First-principles data

Q: What does PET-OMat-S (machine-learned potential) give for TaNi$_2$Pd (Pmmn, #59)?
A: The mean atomic volume is 13.4 Å³/atom.